First-principles data

Formula	Space group	System	Theory	Ionization potential (IP) [eV]
GeSi$_5$	P2$_1$/m, no. 11	(010) facet, H-capped slab of thickness 7.7 Å	LDA	4.8
In$_2$Cd$_2$O$_5$	R3m, no. 160	(11$\bar{2}$0) facet, 5.3 Å thick layer	r²SCAN+D3(BJ)	5.5